Formula & Space group & System & Theory & Remark & Result \\
\hline
gaseous InH2(NiPr2)⁻ & - & doublet, anion of: (diisopropylamido)dihydridoindium & ωB97X-D3(BJ) & - & In-H distance (center to ligand) 1.789 Å; In-N distance 2.156 Å; H-In-H angle 112 degrees; smallest H-In-N angle 105 degrees; largest H-In-N angle 108 degrees \\
tetragonal (P42/nmc) Hf0.5Zr0.5O2 doped with Si on 6.25% of the cation sites, plus uncompensated vacancies on 3.12% of the O sites & - & stress-free, one quasi-random Hf15Zr15Si2O62 cell & r2SCAN+rVV10 & the tetragonal cell is distorted, and is tetragonal only on average & volume per cation site 33.10 Å³ \\
YRh2Si & P63/mmc & r2SCAN structure & r2SCAN + Boltzmann transport with a constant relaxation time & this method missed its lab check on Hall coefficients for a constant mean free path; a component's sign depends on the scattering that is assumed; so anisotropic that a polycrystal's value can lie far from the mean & ordinary weak-field Hall coefficient at 295 K (negative if electron-like) (field along a) 5.67 ×10⁻¹⁰ m³/C; ordinary weak-field Hall coefficient at 295 K (negative if electron-like) (field along c) 10.5 ×10⁻¹⁰ m³/C; ordinary weak-field Hall coefficient at 295 K (negative if electron-like) (averaged over directions) 7.27 ×10⁻¹⁰ m³/C \\
rutile titanium dioxide & P42/mnm, tetragonal & Mn_i & r²SCAN & this charge state isn't settled & Bader charge of the Mn atom (defect charge +3) 1.77 e \\